{"formula": "inward transport of atomic chlorine at the IrSi (011) facet terminated by silicon", "case": "in the b < a < c setting, Cl surface density 1.3 atoms/nm², from the most stable site in the top 2.15 Å to the most stable site 2.15 to 4.3 Å below the surface", "xc": "rev-vdW-DF2", "remark": "not checked against measurements; a host atom moved far off its site; metastable, as a structure with a displaced host atom lies over 1 eV lower; a whole plane shifted sideways, so it may depend on the slab's size; a lower minimum on the outer side makes the barrier from there higher; the saddle leads to a state with a displaced host atom; not the effective barrier, as the route passes a lower minimum that would trap the atom", "ETS − EIS without zero-point energy [eV]": 0.70}
{"formula": "Mn at one Ti site 4.2 Å deep in the TiN(100) slab", "xc": "rev-vdW-DF2", "remark": "this method missed its lab check on pure metals", "E_sub (vs. free Mn atom and solid Ti) [eV]": -0.47}
{"formula": "Hf_Si near the Si₄O₅N₂/Si(001) interface", "case": "1.7 Å into the amorphous Si4O5N2 from interface 2, at a site bonded to 1 N + 3 O, Fermi level at the VBM of Si, against hcp Hf and Si", "xc": "HISS", "remark": "one site in one model; a hybrid's energy for a metal is a doubtful reference; not checked against measurements", "defect formation energy in charge state 0 [eV]": -0.04}
{"formula": "one Pb atom on free-standing monolayer 1H-MoS2 with Re in place of one Mo", "xc": "rev-vdW-DF2 on r2SCAN+rVV10 geometries", "remark": "not checked against measurements; assumes that the spin changes freely", "permeation barrier across the sheet, referenced to the landing site [eV]": 6.27}
{"formula": "hydroxylated (1̄11) surface of monoclinic ZrO₂ with 4.5 bridging OH groups per nm²", "case": "surface O atom (bonded to 3 Zr, and to Si of the adsorbate; 0.9 Å below the adsorbate-free surface's top heavy atom) beside the adsorbed product of the step O-H* + SiH2Cl2 → O-SiH2Cl* + HCl, coverage = 0.75/nm2", "xc": "HSE06 ΔSCF on r2SCAN+rVV10 geometries", "remark": "its lab check passed, but had no case like this; the product may have lower forms", "O 1s BE (vs. E_vac of the adsorbate-free surface, one-point calibration to experiment) [eV]": 535.30, "binding energy offset of the oxygen 1s photoemission peak from the substrate's own peak [eV]": 0.67}
{"formula": "MgZnO₂ (Pmc21) with 12.5% of the Mg sites occupied by Nb (2.6×10²¹ cm⁻³)", "case": "ordered alloy, neutral dopants in a periodic supercell, undoped r2SCAN lattice parameters, without SOC", "xc": "HSE06 on r2SCAN geometries", "remark": "this method missed its lab check", "optical effective mass along a of the undoped host in the rigid-band approximation at the same electron concentration [m_e]": 0.567, "optical (conductivity) effective mass of electrons in the b direction (undoped host, RBA, same carrier density) [m_e]": 0.584, "rigid-band optical mass m*_opt along c of the undoped crystal at matched electron density [m_e]": 0.574}
{"formula": "the reaction Ir(MeCp)(cod)* → Ir(cod)* + (MeCp)* on Ir(111) precovered with 7.4 O per nm²", "case": "1.61 nm² cell, cod: 1,5-cyclooctadiene", "xc": "optB88-vdW//rev-vdW-DF2", "remark": "the same calculation in rev-vdW-DF2 missed its lab check on clean surfaces' barriers; any barrier to entering the layer is left out; DFT didn't follow the whole path", "transition-state energy relative to the gas-phase reactant [eV]": -0.18}
{"formula": "non-crystalline In-Ga oxide of metal composition In:Ga = 1:2", "case": "O atom (bonded to 1 In and 2 Ga; 3.58 Å from the defect) at an O vacancy holding two H (charge 0; as two H on metals; the missing O was bonded to 3 Ga; nearest metals Ga at 1.9 Å, Ga at 2.3 Å, Ga at 2.7 Å, Ga at 3.0 Å and Ga at 3.3 Å)", "xc": "DFT-r2SCAN", "remark": "such values missed their lab check; a learned potential made the glass; includes a lasting rearrangement of the glass", "electric quadrupole coupling constant C_Q of the O-17 nucleus [MHz]": 5.19, "asymmetry parameter of the nuclear quadrupole interaction": 0.33}